Computed values

At the MACE-MPA-0 (machine-learned potential) level, hexagonal MgCdZnSe₃(10-10) surface in P6₃mc (7.2 Å film) shows a surface energy of 0.28 J/m2.
According to DFT (r2SCAN), tetragonal Fe₆Ga₂N in P4/mmm has a lattice constant a of 3.760 Å and a lattice constant c of 7.433 Å.
According to DFT (r2SCAN), hexagonal HfCuZn(10-10) surface in P-62m (11.7 Å film) has a surface energy of 2.35 J/m2.
According to hybrid DFT (HSE06), the neutral Ca vacancy (V(Ca)) (next to 5 Ag, 6 Ca and 3 Rh) in rhombohedral Ca₄RhAg₃ in R-3m (32-atom cell, from the pure elements) (remark: doubtful: it includes the strain energy of another functional's geometry) has a defect formation energy of 1.15 eV.